Q: What does scalar-relativistic LDA give for an isolated pair of neutral Ne and Cu atoms (lowest electronic state found, relative to the separate atoms) (remark: not checked against measurements)?
A: The E_int at R = 1.6 Å is 1.789 eV, the E_int at R = 1.8 Å is 0.669 eV, the E_int at R = 2 Å is 0.254 eV, the E_int at R = 2.2 Å is 0.086 eV, the E_int at R = 2.4 Å is 0.012 eV and the E_int at R = 2.6 Å is -0.020 eV.

Q: What does r²SCAN give for Al on Ga's site next to interstitial O in InGaZnO4 (P2/m) (Ga and Zn ordered in rows, charge 0, on the O site with 1 Ga at 1.94 Å and 3 In at 2.21 to 2.23 Å) (remark: such values missed their lab check)?
A: The O 1s E_B(defective) − E_B(pristine) in the initial-state picture for an atom 0.9 Å from the defect centre is 1.20 eV, the O 1s E_B(defective) − E_B(pristine) in the initial-state picture for an atom 1.8 Å from the defect centre is 1.20 eV, the O 1s E_B(defective) − E_B(pristine) in the initial-state picture for an atom 1.9 Å from the defect centre is -0.25 eV, the initial-state O 1s core-level shift (CLS) in binding energy vs. pristine bulk, mean over 2 atoms 2.1 Å from the defect centre is -0.23 eV, the O 1s E_B(defective) − E_B(pristine) in the initial-state picture for an atom 2.8 Å from the defect centre is 0.03 eV and the initial-state O 1s core-level shift (CLS) in binding energy vs. pristine bulk, mean over 2 atoms 3.4 Å from the defect centre is -0.05 eV.

Q: What does optB88-vdW//r2SCAN+rVV10 give for the reaction Zr(NMe2)4 → C8H23N4Zr* + H* (by C-H scission, on the surface's metal atoms; Zr(NMe2)4 = tetrakis(dimethylamido)zirconium) on bare TiN(100) surface (slab cell with a surface area of 1.16 nm²) (remark: r2SCAN+rVV10 missed its lab check on barriers; crowded by its periodic images)?
A: The activation energy from the adsorbed state is 0.97 eV and the transition-state energy referenced to the reactants at infinite separation is -1.99 eV.

Q: What does transition-state theory on RPBE//r2SCAN+rVV10 give for the etch step (*Ge)3GeF + HF(g) + HF(g) → (*Ge)2GeF2 + *GeH + HF(g) (HF breaking the Ge-Ge back bond, with a second HF as the proton's relay) on Ge(111), with one H on each top Ge atom (1.25 nm² cell) (remark: r2SCAN+rVV10 missed its lab check on barriers)?
A: The log₁₀[k(25 °C)/s⁻¹] for reaction from the adsorbed complex is -25.8, the log₁₀[k(250 °C)/s⁻¹] for reaction from the adsorbed complex is -9.5 and the log₁₀[k(600 °C)/s⁻¹] for reaction from the adsorbed complex is -0.8.